r2SCAN predicts that neutral La_{i} in LaScSi2O7 (space group C2) (supercell of 33 atoms) has a maximum displacement of a host atom from its unrelaxed position of 1.768 Å.
PBEsol predicts that neutral Al_{i} in In2AlPAs2 (space group Cm) (supercell of 30 atoms) has a maximum displacement of a host atom from its unrelaxed position of 0.181 Å.
PBEsol predicts that neutral V_{Si} (next to 2 C) in CSi3 (space group P-4m2) (supercell of 32 atoms) has a maximum displacement of a host atom from its unrelaxed position of 0.518 Å.
r2SCAN predicts that neutral Li_{i} in antiperovskite Na3OCl (supercell of 40 atoms) has a maximum displacement of a host atom from its unrelaxed position of 0.484 Å.
PBEsol gives neutral Bi_{i} in pyrite-type platinum dibismuthide (space group Pa-3) (supercell of 24 atoms) a maximum displacement of a host atom from its unrelaxed position of 1.862 Å.
PBE gives neutral Ge_{i} in ordered Ge0.5Si2.5N4 (space group Pm) (supercell of 28 atoms) a maximum displacement of a host atom from its unrelaxed position of 0.143 Å.
PBE predicts that a neutral Ir-on-Pd antisite (7-fold site) in IrPd2NiGe2 (space group P21/m) (24-atom cell) has a maximum displacement of a host atom from its unrelaxed position of 0.091 Å.
rev-vdW-DF2 predicts that neutral H_{i} in manganese phosphorus trisulfide (MnPS3) (space group C2/m) (supercell of 30 atoms) has a maximum displacement of a host atom from its unrelaxed position of 0.326 Å.
PBEsol gives neutral H_{i} in lead metagermanate (PbGeO3) (space group C2/m) (supercell of 30 atoms) a maximum displacement of a host atom from its unrelaxed position of 0.301 Å.
PBEsol gives neutral H_{i} in HfTi5N6 (space group C2/m) (supercell of 24 atoms) a maximum displacement of a host atom from its unrelaxed position of 0.115 Å.
PBEsol gives neutral In_{i} in Ti6InAlC2 (space group P4/mmm) (supercell of 30 atoms) a maximum displacement of a host atom from its unrelaxed position of 1.305 Å.
PBEsol gives a neutral H interstitial in HfZr2TiO8 (space group Cmm2) (24-atom cell) a maximum displacement of a host atom from its unrelaxed position of 0.322 Å.